DFT results

## HfZrTi2Si8 in Pm, -1.6% equibiaxial strain in (100)
GGA-PBEsol results
density of states N(E) averaged over approximately EF ± 0.4 eV: 0.280 states/eV per atom
E_strained − E_unstrained: 6.529 meV per atom
⟨σ∥⟩ (tension positive): -4.330 GPa

## Ti5Mo4Ni in P4/mmm
GGA-PBEsol results
volume per atom: 14.9 A^3/atom

## Mg2Hg3Zn2Se7 in R3m
HSE results
volume per atom: 26.7 A^3/atom

## Ni4Ag3 in I4/mmm
BEEF-vdW results
net magnetization: 0.29 μB/atom

## Mg2C3 in C2/m
GGA-PBEsol results
volume per atom: 10.8 A^3/atom

## InGa4P3Sb2 in Imm2
r²SCAN results
volume per atom: 24.5 A^3/atom

## BaPbHgO2Cl2 in Cm
MACE-MPA-0 (machine-learned potential) results
volume per atom: 24.9 A^3/atom

## BaCu2O2 in I41/amd
GGA-PBEsol results
computed lowest direct bandgap: 1.295 eV

## Cu3NbSe3Te in R3m
LDA results
E_f: -0.41 eV per atom

## RuWO5 in C2/c
MACE-MPA-0 (machine-learned potential) results
frequency of the lowest Γ-point optical mode (negative values denote imaginary frequencies): -176.4 cm⁻¹

## Pb4MgSe3Te2 in R-3m
PBE0 results
computed lowest direct bandgap: 1.661 eV

## C2H8N4O3 in P21/c, external pressure of 0.5 GPa
r²SCAN+D3(BJ) results
frequency of the lowest Γ-point optical mode (negative values denote imaginary frequencies): 53.83 cm⁻¹